Computed values

At the r2SCAN+rVV10 level, Hf(NMe2)4 adsorbed on GaAs(100)-(2×2), ending in As dimers with one H each (intact molecule, surface coverage 0.78 nm^-2) shows a Q_Bader(adsorbate), net of -0.04 e and a VL shift upon adsorption of -0.01 eV.
At the rev-vdW-DF2 level, Al(dmap)(CH3)2 adsorbed on Al-terminated θ-CuAl2(001) precovered with 3.3 dmap per nm² (1.83 nm² cell, dmap: 1-dimethylamino-2-propoxide) shows an adsorbate net charge from Bader charge analysis of 0.00 e, a ΔWF on adsorption of -0.37 eV and a largest harmonic frequency of the adsorbed species of 3077 1/cm.
According to r2SCAN+rVV10, CHF3 on non-crystalline HfO2 with 6.7 F per nm² (intact molecule, surface coverage 0.84 nm^-2) (remark: one small patch, and a learned potential made the glass; the surface is metastable, as it has a lower form) has a Q_Bader(adsorbate), net of -0.02 e and a VL shift upon adsorption of -0.02 eV.
At the rev-vdW-DF2 level, Hf(HN(CH3)2)(N(CH3)2)2Cp(NH) adsorbed on Hf/N-terminated HfN(100) (remark: some starts fell apart, so it may be short-lived) shows an adsorbate net charge from Bader charge analysis of -1.13 e, an adsorption-induced work function change at a coverage of one adsorbate per 1.54 nm² of -0.52 eV and a largest harmonic frequency of the adsorbed species of 3439 1/cm.
At the rev-vdW-DF2 level, Mo(CH2CHCHCH2)3 adsorbed on Mo(110) precovered with 11.4 H per nm² (1.75 nm² cell) shows an adsorbate net charge from Bader charge analysis of -2.13 e, a ΔWF on adsorption of -1.01 eV and a largest harmonic frequency of the adsorbed species of 3108 1/cm.
At the rev-vdW-DF2 level, adsorbed SiH4 on Si-terminated NbSi2(10-12) carrying 9.1 pre-adsorbed Cl per nm² (periodic surface cell of 1.53 square nanometres) (remark: the surface itself rearranges; an adsorbed state may be short-lived; the layer has a lower arrangement that the search missed; the search may have missed a lower arrangement of the layer; may include a further rebuilding of the surface) shows an adsorbate net charge from Bader charge analysis of 0.01 e, a ΔWF on adsorption of -0.03 eV and a largest harmonic frequency of the adsorbed species of 2186 1/cm.
At the r2SCAN+rVV10 level, HfCp(NMe2)3 adsorbed on bare C54-TiSi2(001) (intact molecule, surface coverage 0.64 nm^-2) (remark: partly dissociated, with a bond stretched by over 18%; the thin slab distorts; the surface is metastable, as it has a lower form; at best metastable, as a reacted form is lower in r2SCAN+rVV10) shows a Q_Bader(adsorbate), net of -0.74 e and an adsorbate-induced work-function shift, Δφ of -0.59 eV.
According to rev-vdW-DF2, SiH3SiH2SiH2 adsorbed at 0.7 iPr-DAD nm⁻² precoverage on the Si-terminated CoSi2(111) surface (1.49 nm² cell, iPr-dad: 1,4-diisopropyl-1,4-diazabutadiene) (remark: an adsorbed state may be short-lived) has an adsorbate net charge from Bader charge analysis of -0.07 e, a ΔWF on adsorption of 0.24 eV and a largest harmonic frequency of the adsorbed species of 2142 1/cm.
According to rev-vdW-DF2, MoCl5/N(CH3)2-covered tetragonal MoSi2(112) (Si-terminated, 3.2 N(CH3)2/nm²) (periodic surface cell of 1.24 square nanometres) has an adsorbate net charge from Bader charge analysis of -1.73 e, a ΔWF on adsorption of 1.03 eV and a largest harmonic frequency of the adsorbed species of 332 1/cm.
At the r2SCAN+rVV10 level, H2O2/hydroxylated bixbyite In2O3(111), bridging OH density 3.4 nm⁻² (intact molecule, surface coverage 0.56 nm^-2) shows a Q_Bader(adsorbate), net of -0.06 e and a VL shift upon adsorption of 0.27 eV.
According to r2SCAN+rVV10, NO adsorbed on GaN(0001) with NH2 on 3/4 of the top Ga atoms and NH3 on the remaining 1/4 (intact molecule, surface coverage 0.95 nm^-2) (remark: the slab has an unscreened polarization field) has a Q_Bader(adsorbate), net of -0.10 e, a VL shift upon adsorption of 0.20 eV and an absolute value of the Hirshfeld magnetic moment on the adsorbate of 0.98 μB.
According to rev-vdW-DF2, Si-terminated PtSi(011) (axes b < a < c) with 17.7 Pt per nm² preadsorbed plus adsorbed atomic Cl (periodic surface cell of 1.58 square nanometres) has an adsorbate net charge from Bader charge analysis of -0.34 e, a ΔWF on adsorption of 0.12 eV and a largest harmonic frequency of the adsorbed species of 264 1/cm.
According to rev-vdW-DF2, Ti(CH2)(CH3)Cp2 adsorbed on Si/Ti-terminated Ti5Si3(0001) (remark: a bond is so stretched that an adsorbate may be little more than its pieces; the program warned about an electronic state; an adsorbate's ring lies on the surface, and has nearly left its metal) has an adsorbate net charge from Bader charge analysis of -2.38 e, an adsorption-induced work function change at a coverage of one adsorbate per 1.44 nm² of -0.59 eV and a largest harmonic frequency of the adsorbed species of 3152 1/cm.
At the rev-vdW-DF2 level, CCCC(CF)O on the (001) face of Al/Cu-terminated η2-CuAl in the b < c < a setting (remark: the surface itself rearranges) shows an adsorbate net charge from Bader charge analysis of -3.49 e, an adsorption-induced work function change at a coverage of one adsorbate per 1.23 nm² of 0.86 eV and a largest harmonic frequency of the adsorbed species of 1813 1/cm.
According to rev-vdW-DF2, SiCl4 adsorbed on the silicon-terminated (112) face of tetragonal WSi2 already covered with 7.2 nitrogen atoms per square nanometer (periodic surface cell of 1.24 square nanometres) (remark: the surface itself rearranges) has an adsorbate net charge from Bader charge analysis of -0.01 e, a ΔWF on adsorption of -0.05 eV and a largest harmonic frequency of the adsorbed species of 586 1/cm.
At the rev-vdW-DF2 level, atomic N adsorbed on Rh(111) precovered with 1.9 acac per nm² (1.57 nm² cell, acac: acetylacetonate) shows an adsorbate net charge from Bader charge analysis of -0.70 e, a ΔWF on adsorption of 0.03 eV and a largest harmonic frequency of the adsorbed species of 532 1/cm.
According to rev-vdW-DF2, HI* on Si-terminated NiSi2(111) precovered with 15.6 Si*/nm² (periodic surface cell of 1.15 square nanometres) (remark: an adsorbed state may be short-lived) has an adsorbate net charge from Bader charge analysis of -0.03 e, a ΔWF on adsorption of -0.14 eV and a largest harmonic frequency of the adsorbed species of 2089 1/cm.
According to rev-vdW-DF2, SiH3SiHSiH3 adsorbate on the Si-terminated (011) surface of IrSi (axis setting b < a < c) precovered with 7.6 Si atoms per nm² (periodic surface cell of 1.57 square nanometres) has an adsorbate net charge from Bader charge analysis of 0.08 e, a ΔWF on adsorption of -0.10 eV and a largest harmonic frequency of the adsorbed species of 2152 1/cm.
At the rev-vdW-DF2 level, OH on EtCp-precovered Ir(111) (1.2 EtCp/nm²) (periodic surface cell of 1.61 square nanometres) shows an adsorbate net charge from Bader charge analysis of -0.46 e, a ΔWF on adsorption of 0.05 eV and a largest harmonic frequency of the adsorbed species of 3615 1/cm.
According to rev-vdW-DF2, Rh(PF3) adsorbed on Al/Rh-terminated RhAl(110) precovered with 4.0 Al(CH3) per nm² (1.01 nm² cell) has an adsorbate net charge from Bader charge analysis of -1.91 e, a ΔWF on adsorption of 0.74 eV and a largest harmonic frequency of the adsorbed species of 809 1/cm.
According to rev-vdW-DF2, SiH4 coadsorbed with a pre-existing Cp adlayer (1.9 per nm²) on Co/Si-terminated CoSi(100) (periodic surface cell of 1.56 square nanometres) has an adsorbate net charge from Bader charge analysis of -0.10 e, a ΔWF on adsorption of 0.14 eV and a largest harmonic frequency of the adsorbed species of 2076 1/cm.
According to r2SCAN+rVV10, ZnEt2 adsorbed on hydroxylated α-Al2O3(0001), with 5.1 terminal OH and 5.1 bridging OH per nm² (intact molecule, surface coverage 0.73 nm^-2) has a Q_Bader(adsorbate), net of -0.02 e and a VL shift upon adsorption of -0.12 eV.
According to r2SCAN+rVV10, Ru(EtCp)2 adsorbed on bare β-Si3N4(0001) (intact molecule, surface coverage 0.67 nm^-2) (remark: partly dissociated, with a bond stretched by over 18%; the surface is metastable, as it has a lower form) has a Q_Bader(adsorbate), net of 0.14 e and a VL shift upon adsorption of -1.60 eV.
At the rev-vdW-DF2 level, the CH4/CoAl(110) adsorption system (Al/Co-terminated, 6.6 Al(CH3)/nm² preadsorbed) (periodic surface cell of 0.91 square nanometres) shows an adsorbate net charge from Bader charge analysis of 0.00 e, a ΔWF on adsorption of -0.02 eV and a largest harmonic frequency of the adsorbed species of 3060 1/cm.
According to r2SCAN+rVV10, EtSH adsorbed on hydroxylated tetragonal SrTiO3(001), SrO-ended, with 3.3 OH that bridge two Sr and 3.3 lattice OH per nm² (coverage 0.83 per nm², intact) (remark: the real surface's reconstruction is left out; the surface is metastable, as it has a lower form; at best metastable, as a reacted form is lower in r2SCAN+rVV10) has a Q_Bader(adsorbate), net of -0.06 e and a VL shift upon adsorption of 0.03 eV.
According to r2SCAN+rVV10, HNMe2 adsorbed on Cu(100), with half a layer of Cl in fourfold hollows (c(2×2)) (intact molecule, surface coverage 0.99 nm^-2) has a Q_Bader(adsorbate), net of 0.03 e and an adsorbate-induced work-function shift, Δφ of -0.34 eV.
According to rev-vdW-DF2, RuCl2(CO)3 adsorbed on Ru(0001) already carrying 23.9 B adatoms per square nanometre (periodic surface cell of 1.59 square nanometres) (remark: an adsorbed state may be short-lived; the search may have missed a lower arrangement of the layer) has an adsorbate net charge from Bader charge analysis of -0.56 e, a ΔWF on adsorption of -0.42 eV and a largest harmonic frequency of the adsorbed species of 2071 1/cm.
At the rev-vdW-DF2 level, N(CH3)2-precovered (3.9 nm⁻²), Si-terminated TaSi2(10-12) with adsorbed SiH3 (periodic surface cell of 1.53 square nanometres) (remark: the surface itself rearranges; the layer rearranges into a higher form than its reference, and a lower one may exist) shows an adsorbate net charge from Bader charge analysis of -0.60 e, a ΔWF on adsorption of 0.12 eV and a largest harmonic frequency of the adsorbed species of 2062 1/cm.
At the r2SCAN+rVV10 level, adsorbed NO on clean MgO(100) (intact molecule, surface coverage 0.71 nm^-2) shows a Q_Bader(adsorbate), net of -0.17 e, a VL shift upon adsorption of 0.12 eV and an absolute value of the Hirshfeld magnetic moment on the adsorbate of 0.96 μB.